Calculations on Sc₆Sb₅Se in C2/m, monoclinic with r²SCAN+rVV10 yield an elongation ratio of the Wulff shape of 1, a flatness of the equilibrium crystal habit of 1, an average surface energy γ_avg of the Wulff particle of 0.70 J m⁻², an E_form (5 nm NP) of -1.096 eV/atom and an ECS sphericity of 0.81.
With r²SCAN+rVV10, we obtain for double perovskite tricalcium tungstate an elongation ratio of the Wulff shape of 1, a flatness of the equilibrium crystal habit of 1.06, a proportion of the equilibrium particle surface occupied by the dominant facet type of 19 %, an average surface energy γ_avg of the Wulff particle of 1.35 J m⁻², an E_form (5 nm NP) of -2.974 eV/atom and an ECS sphericity of 0.95.
Calculations on InMo₂O₄ in P-1, triclinic with r²SCAN+rVV10 yield a cell volume per atom of 14.0 Å³ per atom.
With HSE06, we obtain for Ca₂HfO₄ in Pmc2₁, orthorhombic a theoretical electronic band gap of 5.94 eV.